First-principles data

formula; case; functional; remark; thermodynamic energy threshold E_thr at 0 K [eV]
gas-phase dissociative ionization e⁻ + HfCpMe → HfCp + CH3⁺ + 2 e⁻; -; PBE0-D3(BJ)//ωB97X-D3(BJ); not checked against measurements; 13.06
gas-phase dissociative electron attachment e⁻ + IrCp(C4H6) → Ir(C4H6)⁻ + Cp; ligand: butadiene; B2GP-PLYP-D3(BJ)//ωB97X-D3(BJ); not checked against measurements; 4.55
reaction CoHF(g) + e⁻ → CoF⁺(g) + H⁻(g) + e⁻; -; r2SCAN-D4//ωB97X-D3(BJ); not checked against measurements; 10.97
gas-phase dissociative electron attachment e⁻ + MeSH → SMe + H⁻; parent molecule: methanethiol; ωB97M-V//ωB97X-D3(BJ); not checked against measurements; 2.90
gas-phase ion-pair formation e⁻ + MgH(NHMe) → Mg(NHMe)⁺ + H⁻ + e⁻; -; ωB97M-V//ωB97X-D3(BJ); not checked against measurements; 9.24
dissociative electron attachment to gas-phase MoCl₃Br yielding Cl⁻ and MoCl₂Br; -; r2SCAN-D4//ωB97X-D3(BJ); not checked against measurements; 0.10
the gas-phase dissociative electron attachment e⁻ + TiPhCl3 → TiCl3 + Ph⁻; -; ωB97M-V//ωB97X-D3(BJ); not checked against measurements; 1.37
dissociative electron capture by gaseous SiOCl(OH) to give SiO(OH)⁻ and atomic chlorine; -; PBE0-D3(BJ)//ωB97X-D3(BJ); not checked against measurements; 1.99
the gas-phase ion-pair formation e⁻ + SiS → Si⁺ + S⁻ + e⁻; -; PBE0-D3(BJ)//ωB97X-D3(BJ); not checked against measurements; 12.28
gas-phase dissociative electron attachment e⁻ + YEtCl2 → YCl2 + C2H5⁻; -; ωB97M-V//ωB97X-D3(BJ); not checked against measurements; 3.10
gas-phase dissociative electron attachment e⁻ + InMe(dmae) → In(dmae) + CH3⁻; dmae: 2-dimethylaminoethoxo; ωB97M-V//ωB97X-D3(BJ); not checked against measurements; 0.75
gas-phase dissociative ionization e⁻ + GeMe2(CF3) → GeMe2 + CF3⁺ + 2 e⁻; -; r2SCAN-D4//ωB97X-D3(BJ); "not checked against measurements; a structure keeps a stray imaginary mode"; 11.26
gas-phase dissociative electron attachment e⁻ + Si(CH2tBu)F3 → Si(CH2tBu)F2 + F⁻; -; PBE0-D3(BJ)//ωB97X-D3(BJ); not checked against measurements; 3.52
dissociative electron capture by gaseous C₂F₅Br to give CF₃CFBr⁻ and atomic fluorine; parent molecule: bromopentafluoroethane; CCSD(T)//ωB97X-D3(BJ); not checked against measurements; 2.72
gas-phase dissociative ionization e⁻ + 1,3,5-C6H3F3 → C6H3F2 (SMILES Fc1c[c]cc(F)c1) + F⁺ + 2 e⁻; parent molecule: 1,3,5-trifluorobenzene; PBE0-D3(BJ)//ωB97X-D3(BJ); -; 22.77
reaction CoBr(CO)(g) + e⁻ → Co(CO)⁺(g) + Br⁻(g) + e⁻; -; CCSD(T)//ωB97X-D3(BJ); not checked against measurements; 7.75
gas-phase dissociative ionization e⁻ + MoCp2H2 → MoCpH2 + Cp⁺ + 2 e⁻; -; PBE0-D3(BJ)//ωB97X-D3(BJ); not checked against measurements; 13.13
gas-phase dipolar dissociation e⁻ + SiCl₂(CO) → SiCl₂⁻ + CO⁺ + e⁻; -; PBE0-D3(BJ)//ωB97X-D3(BJ); not checked against measurements; 12.79
gas-phase dissociative electron attachment e⁻ + In(allyl)Me2 → InMe2⁻ + allyl; -; r2SCAN-D4//ωB97X-D3(BJ); not checked against measurements; 0.62
the gas-phase dissociative electron attachment e⁻ + MnI(CO)2 → Mn(CO)2⁻ + I; -; ωB97M-V//ωB97X-D3(BJ); "not checked against measurements; a ground state's spin is unsure; spin-contaminated"; 2.53
gas-phase dissociative electron attachment e⁻ + PMe2(NHMe) → PMe2⁻ + NHMe; -; r2SCAN-D4//ωB97X-D3(BJ); not checked against measurements; 2.43
gas-phase dissociative ionization e⁻ + MoPhCl5 → MoPhCl4 + Cl⁺ + 2 e⁻; -; PBE0-D3(BJ)//ωB97X-D3(BJ); not checked against measurements; 14.13
gas-phase dissociative electron attachment e⁻ + AsMe2(NHMe) → AsMe(NHMe) + CH3⁻; -; r2SCAN-D4//ωB97X-D3(BJ); not checked against measurements; 2.48
gas-phase dissociative electron attachment e⁻ + Ru(allyl)(CO)2 → Ru(allyl)(CO)⁻ + CO; -; ωB97M-V//ωB97X-D3(BJ); "not checked against measurements; a ground state's spin is unsure"; 1.08
gas-phase dissociative ionization e⁻ + MoCl2(PMe3) → MoCl(PMe3)⁺ + Cl + 2 e⁻; -; ωB97M-V//ωB97X-D3(BJ); not checked against measurements; 10.54
the gas-phase dissociative ionization e⁻ + ZrFCl3 → ZrCl3⁺ + F + 2 e⁻; -; B2GP-PLYP-D3(BJ)//ωB97X-D3(BJ); not checked against measurements; 14.33
ionizing electron–Al(NH₂)₂ collision producing Al(NH₂) + NH₂⁺ + 2e in the gas phase; -; r2SCAN-D4//ωB97X-D3(BJ); not checked against measurements; 13.86
the gas-phase dissociative ionization e⁻ + AlMe(SiMe3) → AlMe + SiMe3⁺ + 2 e⁻; -; r2SCAN-D4//ωB97X-D3(BJ); not checked against measurements; 7.85
dissociative electron ionisation of an isolated AlCl₂(NC₄H₈) molecule into AlCl(NC₄H₈)⁺, atomic chlorine and 2 outgoing electrons; ligand: pyrrolidino; ωB97M-V//ωB97X-D3(BJ); not checked against measurements; 12.04
the gas-phase ion-pair formation e⁻ + SiMeI → SiI⁺ + CH3⁻ + e⁻; -; B2GP-PLYP-D3(BJ)//ωB97X-D3(BJ); not checked against measurements; 10.14
gas-phase dissociative electron attachment e⁻ + PO(OMe)2 → PO(OMe)⁻ + OCH3; -; CCSD(T)//ωB97X-D3(BJ); not checked against measurements; 1.64
gas-phase electron-impact dissociative ionization e + Rh(CO)(NH₃) → Rh(NH₃)⁺ + CO + 2e; -; B2GP-PLYP-D3(BJ)//ωB97X-D3(BJ); not checked against measurements; 8.95